We ran r2SCAN + transition-state theory with r2SCAN vibrations on the Ni vacancy on Al/Ni-terminated D513 Ni2Al3(01-11) (unreconstructed, termination with the lowest surface energy) (remark: this method missed its lab check on pure metals' adatoms; this ideal face wouldn't be stable in equilibrium) and found that its lg D$_{defect}$ (D in cm²/s, 300 °C, along [100]) is -19.5.

When the Si-doped (10-12)[1-210] symmetric tilt grain boundary in hcp Ru (on Ru sites, solute coverage 2.92 atoms/nm²) is calculated with LAK + Landauer transport (remark: the same calculation in r2SCAN missed its lab check on pure metals' clean boundaries; may not be converged), the impurity-induced excess boundary resistance (resistance × area) is 0.015 fΩ m², the RA is 0.566 fΩ m², the mean probability of electron backscattering at the interface is 49.7 % and the ballistic Landauer conductance per unit area is 0.8781 ×10¹⁵ S/m².

We ran r2SCAN+rVV10 with PBEsol's Born charges and ε∞ on a rutile cell of 16 TiO$_2$ formula units with 2 Ti replaced with Al and 1 O atom removed (lowest arrangement found, (101) film clamped to the lattice of IrO2, space group Cm, the ideal rutile cell's axes, single domain at 0 K and fixed strain) (remark: this method missed its lab check; the rutile cell can't hold a distortion that may lower it; functionals give different space groups; for one orientation of the dopants; the cell is polar, so this may be a frozen ferroelectric's response; undoped rutile TiO2 comes out much too soft) and found that its effective dielectric constant perpendicular to the film plane over a ±1 MV/cm field range is 180, its change in out-of-plane polarization from 0 to 1 MV/cm, for the stiffer sign of the field is 15.40 μC/cm² and its capacitive energy density at 1 MV/cm (E ⊥ film plane, stiffer bias direction) is 5.86 J/cm³.

When an O atom (bonded to 1 In, 1 Ga and 1 Zn at 1.81 to 2.16 Å) in amorphous InGaZnO4 of low density (4.75 g/cm³) (defect-free, quenched sample 5) is calculated with r2SCAN with semicore states (remark: such values missed their lab check; a learned potential made the glass; the sign means little, as η is near 1), the ¹⁷O quadrupole coupling constant (C_Q) is -3.67 MHz.

We ran rev-vdW-DF2 on the elementary step cyclo[C(CHC)CHCHCHCH]* → cyclo[C(CC)CHCHCHCH]* + H* on the Mo(110) surface and found that its C-H separation at the saddle point for the dissociating bond is 1.52 Å, its modulus of the imaginary harmonic frequency of the transition structure on a rigid slab is 1045 1/cm, its net adsorbate charge at the transition state from Bader analysis is -1.92 e and its change in forward activation energy on including zero-point energy is -0.14 eV.

We ran RPBE on a single Cu adatom at an Ru-substituted B-type step of Cu(111), with every second edge atom replaced by Ru (remark: the added element's arrangement is assumed) and found that its relative energy of the lower-edge step site (terrace = 0) is -0.702 eV.

When SiGe:Tl (F-43m, [Tl] = 1.5×10²¹ cm⁻³, 6.25% of the Si sublattice) (ordered alloy, neutral dopants in a periodic supercell, undoped r2SCAN lattice parameters, without SOC) is calculated with TASK on r2SCAN geometries (remark: not checked against measurements; the mass is rough, as the band is strongly mixed), the zone-folding-corrected Fermi velocity ratio v$_F$(doped)/v$_F$(undoped band) is 0.96.

We ran BEEF-vdW on rescaled rev-vdW-DF2 geometries on subsurface interstitial C under the Co/Si-terminated CoSi(100) surface (1.3 C atoms/nm², most stable site 2.15 to 4.3 Å deep) (remark: the same calculation in rev-vdW-DF2 missed its lab check on pure metals; the clean slab may be magnetic) and found that its C incorporation energy referenced to gaseous CH$_4$ minus 2 H$_2$ (negative means exothermic) is 4.87 eV.

We ran HSE06 on r2SCAN geometries on a Ga atom (bonded to 4 O; 3.46 Å from the defect) at interstitial H (charge -1; as H on metal; nearest metals Zn at 1.5 Å, Ga at 2.1 Å, In at 2.6 Å, In at 3.2 Å and Ga at 3.5 Å) in amorphous InGaZnO_x (In/Ga/Zn molar ratio 2/1/1) (remark: such values missed their lab check; a learned potential made the glass; usually not the lowest form at this charge) and found that its ⁷¹Ga quadrupole coupling C_Q (eQV_zz/h) is 35.5 MHz.

When the Si adatom on the Si/Ta-terminated (101) surface of CuAl$_2$-type Ta$_2$Si (unreconstructed, termination with the lowest surface energy) is calculated with r2SCAN + transition-state theory with r2SCAN vibrations (remark: this method missed its lab check on pure metals' adatoms; this ideal face wouldn't be stable in equilibrium; the path runs obliquely to this direction), the log10 of the defect diffusion coefficient in cm²/s at 300 °C perpendicular to [-1-11] is -21.0.

When an O atom (in C2CoNO3; bonded to C; one of 2 alike) of reacted Co(CO)3(NO) (split into C2CoNO3 (on Rh) and CO (on Rh)) on adsorbate-free Rh (111) facet (θ = 1.01 nm⁻²) is calculated with PBEsol ΔSCF on r2SCAN+rVV10 geometries (remark: not checked against measurements; other products may be lower), the O 1s binding energy shift relative to O bonded to C in gas-phase Co(CO)$_3$(NO) (work function of the adsorbate-free surface added) is -3.63 eV.

We ran HSE06 + one-dimensional multiphonon theory on Pt$_\text{i}$ in 4H-SiC (M$_{tot}$ = 1 μ_B at q = -1, M$_{tot}$ = 0 μ_B at q = -2) (remark: such values missed their lab check badly, and real capture can be far faster) and found that its electron capture cross-section σ$_n$ at 300 K via direct multiphonon emission, defect charge q = -1 before capture is 1.5e-17 cm², its electron capture cross-section σ$_n$ at 150 K via direct multiphonon emission, defect charge q = -1 before capture is 2.3e-18 cm², its electron capture cross-section σ$_n$ at 450 K via direct multiphonon emission, defect charge q = -1 before capture is 3.5e-17 cm², its direct multiphonon rate coefficient for electron capture at T = 300 K into the defect with initial charge q = -1 is 2.9e-10 cm³/s and its activation energy of the electron capture cross-section near 300 K, charge state -1 is 0.06 eV.

We ran r2SCAN+rVV10 on the reaction O-H* + Mo(NMe2)4 → O-Mo(NMe2)3* + HNMe2 (Mo(NMe2)4 = tetrakis(dimethylamido)molybdenum) on methylated amorphous SiO$_2$ with 2.8 × 10¹⁴ Si-CH$_3$/cm² and 1.4 × 10¹⁴ OH/cm² (SiOCH model) (1.45 nm² surface unit cell) (remark: this method missed its lab check on barriers; one patch of a glass that a learned potential made; the slab may have a lower form) and found that its activation energy E$_a$ referenced to the adsorbed state is 0.10 eV and its E$_{TS}$ relative to the separated reactants is -0.83 eV.

We ran HSE06 on r2SCAN geometries on an O atom (bonded to 1 In, 2 Ga and 1 Zn; to 2 In and 2 Ga without the defect; 3.39 Å from the defect) at an O vacancy (charge +2; the missing O was bonded to 1 In, 1 Ga and 1 Zn; nearest metals Zn at 2.4 Å, In at 2.5 Å, Ga at 2.8 Å, Zn at 3.1 Å and Zn at 3.3 Å) in amorphous InGaZnO_x (In/Ga/Zn molar ratio 1/3/2) (remark: such values missed their lab check; a learned potential made the glass) and found that its ¹⁷O quadrupole coupling constant (C_Q) is 2.99 MHz.

When the reaction N-H* + Hf(NEtMe)4 → N-Hf(NEtMe)3* + HNEtMe (first ligand exchange) on AlN(10-10) surface terminated by one NH$_2$ per top-layer Al and one H per top-layer N (surface cell area 0.93 nm²) is calculated with rev-vdW-DF2//r2SCAN+rVV10 (remark: not checked against measurements), the adsorption energy before reaction, E(adsorbed) − E(separated) is -0.97 eV, the reaction energy from separated reactants to separated products is -0.53 eV, the ΔE$_{rxn}$ from the separated reactants to the separated products, at the most favourable site found is -0.77 eV, the pre-desorption reaction energy, from separated reactants to adsorbed products is -0.57 eV and the energy of desorption of the gaseous product is 0.03 eV.

We ran HSE06 on r2SCAN geometries on an O atom (bonded to 1 In and 3 Zn; 3.76 Å from the defect) at an O vacancy (charge 0; the missing O was bonded to 2 In and 2 Zn; nearest metals In at 1.6 Å, Zn at 1.8 Å, Zn at 2.1 Å, In at 2.3 Å and Ga at 3.7 Å) in amorphous InGaZnO_x (In/Ga/Zn molar ratio 5/1/6) (remark: such values missed their lab check; a learned potential made the glass; the sign means little, as η is near 1) and found that its ¹⁷O quadrupole coupling constant (C_Q) is 1.90 MHz.

We ran ωB97M-V//r2SCAN+rVV10 with a CCSD(T) cluster correction on the reaction O-H* + SiMe3(NMe2) → O-SiMe3* + HNMe2 (SiMe3(NMe2) = (dimethylamino)trimethylsilane) on NH$_2$/OH/NH-terminated amorphous Si$_2$N$_2$O (1.7, 3.4 and 3.4 groups/nm², respectively) (1.18 nm² surface unit cell) (remark: r2SCAN+rVV10 missed its lab check on barriers; its edge-sharing tetrahedra may be unusually reactive; one patch of a glass that a learned potential made; the slab has a lower form) and found that its E$_{TS}$ relative to the separated reactants is -0.29 eV.

We ran PBE0-D3(BJ) on r2SCAN+rVV10 geometries on the reaction Hf-O + NH3 → Hf-NH2 + H-O of one molecule with one Hf-O bond in amorphous HfO$_2$ network (one reaction site selected for a low transition state, bond length 3.55 Å, 6 O on the attacked Hf, 3 Hf on the leaving O, angles to that bond at O of 85°, 95° and 126°) (remark: a learned potential made the glass; the attacked bond doesn't fully break) and found that its computed transition-state band gap at Γ is 6.44 eV and its computed supercell band gap at Γ in the product state is 6.38 eV.

We ran DFT-LDA on Hf$_{0.5}$Zr$_{0.5}$O$_2$ in the polar orthorhombic Pca2_1 structure doped with Ge at 3.12% of cation sites and containing uncompensated O vacancies at 1.56% of O sites (σ = 0, single SQS configuration, Zr$_{16}$Hf$_{15}$GeO$_{63}$) (remark: not checked against measurements) and found that its B$_H$ is 215 GPa and its modulus of rigidity (Hill average) is 108 GPa.

When Si-substituted InGaZnO$_4$ (R3m, 11.1% of the Ga sublattice, 1.4×10²¹ cm⁻³) (layered Ga/Zn ordering, periodically repeated neutral impurities, r2SCAN lattice of the pure host crystal, spin-orbit coupling not included) is calculated with LAK on r2SCAN geometries (remark: not checked against measurements), the computed forbidden energy gap of the dopant-free host is 1.981 eV.

When a surface N atom (bonded to H and Si, and to Si of the adsorbate; 0.3 Å below the adsorbate-free surface's top heavy atom) beside reacted SiHMe3 (split into C3H9Si (on N) and H (on Si)) on a-Si$_3$N$_4$ surface at coverages of 4.3 nm⁻² for NH$_2$ and 4.3 nm⁻² for NH (θ = 0.86 nm⁻²) is calculated with r2SCAN ΔSCF on r2SCAN+rVV10 geometries (remark: its lab check passed, but had no case like this; one small patch, and a learned potential made the glass; the surface is metastable, as it has a lower form; other products may be lower), the N 1s core ionization energy (relative to the vacuum level of the surface with no adsorbate, calibrated using one experimental peak) is 401.45 eV, the N 1s BE shift from the substrate signal is 0.43 eV, the initial-state part of BE(N 1s) − BE(substrate N 1s) is 0.04 eV and the final-state contribution to the N 1s core-level shift relative to the substrate peak is 0.39 eV.

When Mn on W's site in 2H-WSe2 (P63/mmc) is calculated with DD-RSH-CAM (remark: a charge may not be stable; this method missed its lab check), the maximum stable charge state is 1 e and the lower end of the stable charge-state range is -2 e.

We ran DFT (PBEsol) on monoclinic (P21/c) Hf0.5Zr0.5O2 with Cd on 9.38% of the cation sites and compensating vacancies on 4.69% of the O sites (stress-free, one quasi-random Zr15Hf14Cd3O61 cell) (remark: not checked against measurements) and found that its shortest cell edge in the pseudocubic setting is 5.146 Å, its median of the three pseudocubic lattice parameters is 5.168 Å and its largest of the three pseudocubic cell lengths is 5.299 Å.

We ran LAK on r2SCAN geometries on an In atom (bonded to 6 O; 3.46 Å from the defect) at interstitial H (charge -1; as a hydroxyl; nearest metals Zn at 2.6 Å, In at 2.7 Å, In at 2.8 Å, Zn at 2.9 Å and In at 3.1 Å) in amorphous ternary oxide containing indium and zinc in a mole ratio of 2 to 1 (remark: such values missed their lab check, which had only other elements; a learned potential made the glass; it may ionize in a larger cell; metals trap two of the electrons, and in HSE06 such forms are almost never as stable as charge +1) and found that its indium-115 quadrupolar coupling C_Q is 230 MHz.

When a Ga atom (bonded to 5 O; 2.77 Å from the defect) at interstitial H (charge -1; as a hydroxyl; nearest metals Ga at 2.4 Å, Ga at 2.6 Å, Ga at 2.7 Å, Ga at 2.8 Å and Ga at 2.9 Å) in amorphous form of Ga$_2$O$_3$ is calculated with HSE06 on r2SCAN geometries (remark: such values missed their lab check; a learned potential made the glass; metals trap two of the electrons, and in HSE06 such forms are almost never as stable as charge +1; includes a lasting rearrangement of the glass), the ⁷¹Ga quadrupole coupling C_Q (eQV_zz/h) is 13.6 MHz.

We ran r2SCAN meta-GGA on an O vacancy in a stack of amorphous SiO2 between TaN(001) electrodes with 4.0 more O per nm² (8.0 Å from the electrode's outer plane at interface 2, in the amorphous SiO2, at a site bonded to 2 Si, 8.0×10¹³ per cm²) (remark: one site in one model; in the electrode's N vacancy, the O ends in a void beside the site; not checked against measurements) and found that its ΔE(O at this site → O interstitial inside the metal electrode), negative if downhill is 4.03 eV and its energy to transfer this site's O onto an already vacant N site of the electrode (negative if energetically favourable) is 3.92 eV.

We ran r2SCAN meta-GGA on La/Ta co-doped tetragonal Hf$_{0.5}$Zr$_{0.5}$O$_2$ (P42/nmc) with 3.12% La and 3.12% Ta on the cation sites (σ = 0, single SQS configuration, Hf$_{15}$Zr$_{15}$LaTaO$_{64}$) (remark: not checked against measurements; the tetragonal cell has distorted in this method) and found that its shortest cell edge in the pseudocubic setting is 5.099 Å, its median of the three pseudocubic lattice parameters is 5.115 Å and its largest of the three pseudocubic cell lengths is 5.282 Å.

When an O atom (neighbours Zn at 1.90 Å (which has 4 O), Zn at 2.03 Å (5 O), In at 2.19 Å (5 O), In at 2.29 Å (5 O)) in amorphous InGaZnO_x (In/Ga/Zn molar ratio 3/1/2) (pristine structure from quench run 1, 1 eV line broadening, absolute energy scale set by the measured peak of ZnO) is calculated with r2SCAN with half a core hole (remark: such values missed their lab check; a learned potential made the glass), the O K-edge absorption threshold (taken at a cross-section of 0.25 Mb) is 531.37 eV, the intensity-weighted mean energy of the O K-edge absorption (528–548 eV) is 538.59 eV, the E$_{peak}$ (O K-edge XAS, peak 1 of 3) is 533.3 eV, the position of the 2nd of 3 oxygen K-edge absorption peaks is 538.1 eV and the O K-edge XANES peak position (peak 3 of 3) is 546.4 eV.

We ran optB88-vdW//r2SCAN+rVV10 on the reaction Hf(NMe2)4 → Hf(NMe2)3* + NMe2* (Hf(NMe2)4 = tetrakis(dimethylamido)hafnium) at a full inhibitor layer of (dimethylamino)trimethylsilane (bound by SiMe3(NMe2) → SiC5H14N* + ½ H2; 2.0 per nm²) on bare (110) face of tungsten (1.48 nm² surface unit cell) (remark: not checked against measurements; other bonds change too; the inhibitors move aside, over an unknown barrier) and found that its ΔE$_r$ for forming the adsorbed products from the non-interacting reactants is 0.93 eV.

When F-decorated O vacancy near the interface of amorphous Al$_2$O$_3$ on amorphous InGaZn$_4$O$_7$ (within non-crystalline Al$_2$O$_3$, 5.2 Å from interface no. 1) is calculated with r2SCAN meta-GGA (remark: one site in one model; shallow levels aren't counted; includes a wider rearrangement of the stack), the Fermi-level-independent charge state in the band gap of amorphous InGaZn$_4$O$_7$ is 1 e.

We ran HSE06 + transition-state theory with a kT/h prefactor on a regular In-O bond near the boundary between an amorphous SiO$_2$ layer and its amorphous InGaZnO$_4$ underlayer (model 2) (0.4 Å into the amorphous SiO2 from interface 1, total charge 0, reaction: In-O + NH3 → In-NH2 + H-O) (remark: one path at one site in one model; the bonds that change differ from those named; may include a change elsewhere in the stack; not checked against measurements) and found that its order of magnitude, log10(k/s⁻¹), of the forward rate with zero-point vibrational energy correction at 125 °C is -24.1 and its order of magnitude, log10(k/s⁻¹), of the forward rate with zero-point vibrational energy correction at 400 °C is -8.8.

When the aqueous cleavage of the Si-Si bond of Si(BH3⁻)(SiH3)(OH)-SiH3 (a cluster model of silicon with boron) by OH⁻ (1 M etchant, 3 more waters treated explicitly, associative channel) is calculated with ωB97M-V/SMD//B3LYP-D4 (remark: this method missed its lab check; the change with temperature is unreliable; continuum solvation is poor at so high a charge), the ΔG‡ at 80 °C (maximum rise in G from the reactants or any prior minimum) is 84.9 kJ mol⁻¹ and the lg(k/s⁻¹) per bond from Eyring theory at 80 °C and c(etchant) = 1 mol/L is 0.3.